Simulation summary

We ran HSE06 on a (010)-oriented surface of Mn2Rh3Si in Cmmm (6.3-Å-thick slab) and found that its magnetization M is 1.7 Bohr magnetons per atom.
We ran r2SCAN on ScPd6Ga2 in C2/m and found that its shortest interatomic distance is 2.514 Å.
When a (100)-oriented surface of CASN (CaAlSiN3) in P2_1 (9.8-Å-thick slab) is calculated with r2SCAN, the electron affinity is 1.1 eV.
We ran MS2 on germania (GeO2) in C2/m (remark: doubtful: it includes the strain energy of another functional's geometry) and found that its ΔE_f is -1.7 eV/atom. In the lab, GeO2 (phase not stated) shows a formation enthalpy of -580 kJ/mol (298 K).
We ran r2SCAN on a (11-20)-oriented surface of Ta4AuC2As in P-6m2 (8.1-Å-thick slab) and found that its D(E) averaged from about 0.2 eV below to about 0.2 eV above E_F is 0.534 states/eV per atom.
We ran r2SCAN on the (101) surface of Ti5GaSb2 in I4/mcm (9.2 Å film) and found that its E_vac − E_F is 3.8 eV.
When a (010)-oriented surface of Cd2HgTe3 in Imm2 (6.9-Å-thick slab) is calculated with r2SCAN, the surface energy σ is 0.3 J m-2.
When Hg2Zn5Te7 in Cm is calculated with MACE-MPA-0+D3(BJ) (machine-learned potential), the bulk modulus B_0 is 49 GPa.
When the (100) surface of Fr4OCl2 in I4/mmm (5.8 Å film) is calculated with r2SCAN, the surface energy σ is 0.1 J m-2.
When BaCu2Si in R-3m is calculated with vdW-DF-cx, the D(E) averaged from about 0.4 eV below to about 0.4 eV above E_F is 0.441 states/eV per atom.
We ran HSEsol on a (010)-oriented surface of BaPd5Ga2 in Immm (10.6-Å-thick slab) (remark: doubtful) and found that its D(E) averaged from about 0.2 eV below to about 0.2 eV above E_F is 0.271 states/eV per atom.
When Zr incorporated on the Y sublattice (ZrY) in Y2Al3Si2 in C2/m (site fraction 1/8) is calculated with PET-OMat-S (machine-learned potential), the substitution energy E_sub is 0.2 eV.
We ran HISS on a sheet of Hf5S6Se4 in C2/m (1-layer) and found that its VBM depth below vacuum is 6.9 eV.
When a neutral Ti vacancy (VTi) (next to 3 C) in Ti3CAsN in P-3m1 (supercell of 48 atoms) is calculated with r²SCAN+SOC, the D(E) averaged from about 0.4 eV below to about 0.4 eV above E_F is 0.367 states/eV per atom.
We ran r2SCAN on a (010)-oriented surface of Sr3InAlSi2 in Imm2 (11.9-Å-thick slab) and found that its E_vac − E_F is 3.4 eV.
We ran r2SCAN on Ti2Cu3Al in Cmmm and found that its D(E) averaged from about 0.2 eV below to about 0.2 eV above E_F is 0.540 states/eV per atom, its degree of spin polarisation around E_F is 13.36 % and its maximum atom-resolved spin moment is 0.538 μ_B.
We ran r2SCAN on Al incorporated on the Pb sublattice (AlPb) (site 2 of 4) in Pb7HgTe8 in Pmmm (site fraction 1/14) and found that its lattice parameter along the a axis is 4.540 Å, its unit-cell edge length b is 6.441 Å, its c lattice constant is 18.38 Å, its mean dopant–neighbour distance over the 6 closest atoms is 2.907 Å and its lattice volume change on a per-atom basis is -1.454 %.
We ran AM05 on a neutral interstitial O atom (O_i) in In7AlP8 in Fmm2 (32 atoms per supercell, pure elements as reference) (remark: doubtful: it includes the strain energy of another functional's geometry) and found that its defect formation enthalpy ΔH_f is -1.9 eV.
When V2Fe5 in I4/mmm is calculated with PBEsol, the computed E_g is 0.0 eV.
When a sheet of Sn2HfF8 in C2/m (1 layer) is calculated with r²SCAN+rVV10, the VBM depth below vacuum is 6.9 eV.
When the (010) surface of TiSi in Cmcm (9.3 Å film) is calculated with LDA, the D(E) averaged from about 0.2 eV below to about 0.2 eV above E_F is 0.936 states/eV per atom.
When a (10-11)-oriented surface of Ta6Al7 in R-3m (8.7-Å-thick slab) is calculated with r2SCAN, the E_vac − E_F is 4.0 eV.
We ran LDA on a (11-20)-oriented surface of HfTiNi2 in R-3m (8.3-Å-thick slab) (remark: doubtful: it includes the strain energy of another functional's geometry) and found that its surface energy σ is 2.2 J m-2.
We ran r2SCAN on a neutral Pd vacancy (VPd) in BaSr3Pd in Pm-3m (supercell of 35 atoms) and found that its average outward movement of the atoms coordinating the defect site is 0.082 Å and its largest displacement magnitude among host-lattice atoms is 0.082 Å.
We ran HSE06 on a (100)-oriented surface of ScIn3AlN5 in Imm2 (5.1-Å-thick slab) (remark: doubtful: the cell's symmetry or starting geometry may have kept it from a lower structure) and found that its computed E_g is 0.4 eV.
When a (10-10)-oriented surface of MgLaCu2 in P6_3/mmc (7.9-Å-thick slab) is calculated with r2SCAN, the E_vac − E_F is 3.0 eV.
We ran PBEsol+DMFT on a (100) film of gadolinium vanadate (GdVO4) (around 7 angstroms thick, outermost oxygen swapped out for selenium) (remark: 4f levels left out) and found that its computed E_g is 1.1 eV.
We ran PBEsol on Ir incorporated on the Ru sublattice (IrRu) in Nb6MoRu in I4/mmm (site fraction 1/4) and found that its substitution energy E_sub is -0.5 eV.
We ran PBEsol on the (010) surface of Nb2Te3 in C2/m (3.6 Å film) and found that its mean nearest-neighbour distance is 2.661 Å, its slab thickness between the outermost nuclei is 5.039 Å and its shortest interatomic distance is 2.612 Å.
We ran r²SCAN+rVV10 on TaCoTe5 in Cmcm and found that its D(E) averaged from about 0.4 eV below to about 0.4 eV above E_F is 0.479 states/eV per atom.
When a neutral Hf-on-Zn antisite (HfZn) in HfPt9Zn2 in P4/mmm (24 atoms per supercell, pure elements as reference) is calculated with r²SCAN+SOC (remark: doubtful: it includes the strain energy of another functional's geometry), the defect formation enthalpy ΔH_f is -3.2 eV.
When ZrRuCoGa in F-43m is calculated with PBEsol, the D(E) averaged from about 0.4 eV below to about 0.4 eV above E_F is 0.288 states/eV per atom.